DFT results

Q: What does MACE-MPA-0 (machine-learned potential) give for AgAl$_{5}$ in No. 1?
A: The formation energy from the elements is 0.0 eV atom⁻¹.

Task: estimate the PET-MAD-S 1.6 (machine-learned potential) result for Hf$_{4}$AgGa in No. 97.
Answer: formation energy from the elements -0.2 eV atom⁻¹

Q: What does PBEsol give for YTiHfIr2 in I-4m2?
A: The formation energy from the elements is -0.7 eV atom⁻¹.

Q: What does MS-PBEl give for IrPtAg2Cu6 in Pm?
A: The formation energy from the elements is 0.1 eV atom⁻¹.

Task: estimate the LDA result for CdLa$_{2}$PbO$_{6}$ in No. 146.
Answer: formation energy from the elements -2.4 eV atom⁻¹

Q: What does r2SCAN give for SrCaB$_{4}$C$_{4}$ in No. 97?
A: The formation energy from the elements is -0.4 eV atom⁻¹.

Q: What does PET-MAD-S 1.6 (machine-learned potential) give for BaPt$_{3}$B$_{2}$ in No. 191?
A: The formation energy from the elements is -0.4 eV atom⁻¹.

Task: estimate the WC result for SrLa$_{2}$PbO$_{6}$ in No. 148.
Answer: formation energy from the elements -2.6 eV atom⁻¹

Q: What does HSE06 give for MgZnTl2F6 in Fm-3m?
A: The formation energy from the elements is -2.6 eV atom⁻¹.

Q: What does r2SCAN+SOC give for Nb$_{2}$WTiSi$_{4}$ in No. 25 (remark: doubtful: it includes the strain energy of another functional's geometry)?
A: The formation energy from the elements is -0.3 eV atom⁻¹.

Q: What does rVV10 give for BiIn$_{2}$SbTe$_{6}$ in No. 6?
A: The formation energy from the elements is -0.2 eV atom⁻¹.

Task: estimate the AM05 result for ZnPt5 in C2/m (remark: doubtful: it includes the strain energy of another functional's geometry).
Answer: formation energy from the elements -0.2 eV atom⁻¹

Task: estimate the r2SCAN result for Ta$_{3}$NbV$_{4}$Al$_{4}$ in No. 25.
Answer: formation energy from the elements -0.3 eV atom⁻¹

Task: estimate the r2SCAN result for Al$_{2}$PSb in No. 26.
Answer: formation energy from the elements -0.5 eV atom⁻¹

Task: estimate the PBEsol result for Mg$_{2}$InGa$_{3}$O$_{8}$ in No. 166.
Answer: formation energy from the elements -2.1 eV atom⁻¹

Q: What does PBEsol give for Rb2InLuS4 in P2/m?
A: The formation energy from the elements is -1.4 eV atom⁻¹.